According to DFT (LDA), the (110) surface of AgCu6 (space group Immm) (10.5 Å film) has a DOS near EF (about ±0.2 eV) of 0.326 states/eV per atom.
According to DFT-PBEsol, CuSbS (space group Pnma) has a mean atomic volume of 21.8 Å³/atom.